First-principles data

formula; space group; theory; result; experiment
CuNi3MnO5; Cm; r2SCAN+U; "density 6.48 g/cm³; energy above competing phases 62 meV/atom"; -
chalcopyrite silver indium sulfide; I-42d; r2SCAN+rVV10; "density 4.91 g/cm³; energy above competing phases -10 meV/atom; cohesive energy 3.55 eV/atom"; density 5 g/cm³ (chalcopyrite, low-temperature form)
trigonal LiInP2Se6; P-31c; r2SCAN+rVV10; "density 4.55 g/cm³; energy above competing phases -30 meV/atom; cohesive energy 3.29 eV/atom"; -
NaSiB5; P4mm; r2SCAN+rVV10; "density 2.06 g/cm³; cohesive energy 5.39 eV/atom"; -